Calculated properties

crystal	space group	method	result
C14H17N3S	P-1	r2SCAN+rVV10	sulfur electric field gradient (Vzz) 19.2 ×10²¹ V/m²; EFG asymmetry (S) 0.80; magnitude of e²qQ/h at the S site 32.2 MHz; highest S NQR frequency 17.7 MHz
BaCaNi	C2/m	r2SCAN+rVV10	barium electric field gradient (Vzz) -8.64 ×10²¹ V/m²; EFG asymmetry (Ba) 0.66; magnitude of e²qQ/h at the Ba site 49.3 MHz; highest Ba NQR frequency 26.4 MHz; calcium electric field gradient (Vzz) -2.54 ×10²¹ V/m²; EFG asymmetry (Ca) 0.74
Fe4NiPt4	I4/mmm	r²SCAN	iron electric field gradient (Vzz) -1.41 ×10²¹ V/m²; EFG asymmetry (Fe) 0.83; nickel electric field gradient (Vzz) 1.55 ×10²¹ V/m²; EFG asymmetry (Ni) 0.00; magnitude of e²qQ/h at the Ni site 6.06 MHz; highest Ni NQR frequency 3.03 MHz
LaFeAl	C2/m	r²SCAN	aluminum electric field gradient (Vzz) 2.29 ×10²¹ V/m²; EFG asymmetry (Al) 0.42; magnitude of e²qQ/h at the Al site 8.11 MHz; highest Al NQR frequency 2.35 MHz
RbHoSe2	R-3m	r2SCAN+rVV10	rubidium electric field gradient (Vzz) -5.78 ×10²¹ V/m²; EFG asymmetry (Rb) 0.00; magnitude of e²qQ/h at the Rb site 18.7 MHz; highest Rb NQR frequency 9.33 MHz; selenium electric field gradient (Vzz) -0.26 ×10²¹ V/m²; EFG asymmetry (Se) 0.00
Au2Zn2Al	Cmc2_1	r²SCAN	aluminum electric field gradient (Vzz) 1.61 ×10²¹ V/m²; EFG asymmetry (Al) 0.49; magnitude of e²qQ/h at the Al site 5.71 MHz; highest Al NQR frequency 1.64 MHz
KBaCoH6	F-43m	r²SCAN	potassium electric field gradient (Vzz) 0.00 ×10²¹ V/m²; barium electric field gradient (Vzz) 0.00 ×10²¹ V/m²; cobalt electric field gradient (Vzz) 0.00 ×10²¹ V/m²; hydrogen electric field gradient (Vzz) 0.98 ×10²¹ V/m²; EFG asymmetry (H) 0.14; magnitude of e²qQ/h at the H site 0.068 MHz
CaZrRuO6	P-31c	r²SCAN	oxygen electric field gradient (Vzz) 4.64 ×10²¹ V/m²; EFG asymmetry (O) 0.53; magnitude of e²qQ/h at the O site 2.87 MHz; highest O NQR frequency 0.821 MHz
C2H3ClCu2N4S	C2/c	r2SCAN+rVV10	sulfur electric field gradient (Vzz) -22.0 ×10²¹ V/m²; EFG asymmetry (S) 0.79; magnitude of e²qQ/h at the S site 36.9 MHz; highest S NQR frequency 20.3 MHz; chlorine electric field gradient (Vzz) 3.83 ×10²¹ V/m²; EFG asymmetry (Cl) 0.22
Zr2ZnAl3	R-3m	r²SCAN	zirconium electric field gradient (Vzz) -1.08 ×10²¹ V/m²; EFG asymmetry (Zr) 0.00; magnitude of e²qQ/h at the Zr site 4.61 MHz; highest Zr NQR frequency 1.38 MHz; zinc electric field gradient (Vzz) 1.99 ×10²¹ V/m²; EFG asymmetry (Zn) 0.00
WRh5Pt2	I4/mmm	r²SCAN	tungsten electric field gradient (Vzz) -3.60 ×10²¹ V/m²; EFG asymmetry (W) 0.00
Y5Sb2P	Pnma	r2SCAN+rVV10	antimony electric field gradient (Vzz) -6.62 ×10²¹ V/m²; EFG asymmetry (Sb) 0.49; magnitude of e²qQ/h at the Sb site 86.9 MHz; highest Sb NQR frequency 25.0 MHz; phosphorus electric field gradient (Vzz) 2.26 ×10²¹ V/m²; EFG asymmetry (P) 0.37